Q: What does GGA-PBE give for Al2TlCSb (P4mm, no. 99)?
A: The density of states within about 0.2 eV of the Fermi level is 0.418 states/eV per atom.

Task: estimate the GGA-PBE result for L21 TiRh2Mn.
Answer: density of states within about 0.2 eV of the Fermi level 0.332 states/eV per atom, mean Fermi velocity 3.753 10⁵ m/s, spin polarisation near the Fermi level -16.61 % and largest spin moment on one atom 3.707 μB

Task: estimate the GGA-PBEsol result for InCo2Sb (Fm-3m, no. 225) (at 4 GPa).
Answer: density of states within about 0.2 eV of the Fermi level 0.925 states/eV per atom, mean Fermi velocity 2.274 10⁵ m/s, spin polarisation near the Fermi level -61.59 % and largest spin moment on one atom 0.678 μB

Q: What does GGA-PBEsol give for Co2Mn2N (P4/mmm, no. 123) (+2% biaxial strain in the (110) plane, other dimensions held)?
A: The density of states within about 0.2 eV of the Fermi level is 1.227 states/eV per atom, the spin polarisation near the Fermi level is -16.80 %, the largest spin moment on one atom is 1.998 μB, the energy relative to the unstrained cell is 7.589 meV/atom and the mean in-plane stress, positive in tension is 7.330 GPa.

Q: What does GGA-PBE give for In2Ni4MnSc (R-3m, no. 166) (+0.75% biaxial strain in the (0001) plane)?
A: The density of states within about 0.2 eV of the Fermi level is 0.622 states/eV per atom, the spin polarisation near the Fermi level is -22.28 %, the largest spin moment on one atom is 3.631 μB, the energy relative to the unstrained cell is 1.243 meV/atom and the mean in-plane stress, positive in tension is 1.835 GPa.

Q: What does rSCAN give for CoFe (Pm-3m) (-2% uniaxial strain along [111])?
A: The density of states within about 0.2 eV of the Fermi level is 0.388 states/eV per atom, the mean Fermi velocity is 5.488 10⁵ m/s, the spin polarisation near the Fermi level is -29.49 %, the largest spin moment on one atom is 3.025 μB, the energy relative to the unstrained cell is 4.891 meV/atom and the uniaxial stress, positive in tension is -7.326 GPa.
As measured, unstrained CoFe (Pm-3m) has an ordered moment of 2.9 μB (for Fe, ordered alloy, neutron diffraction and magnetometer).

Q: What does r2SCAN+rVV10 give for GeZnSeTe (P-6m2) (remark: doubtful)?
A: The density of states within about 0.2 eV of the Fermi level is 0.115 states/eV per atom.

Q: What does PBE+D3 give for AuTe2I (Pmma) (-2.4% uniaxial strain along [010]) (remark: doubtful)?
A: The density of states within about 0.2 eV of the Fermi level is 0.188 states/eV per atom.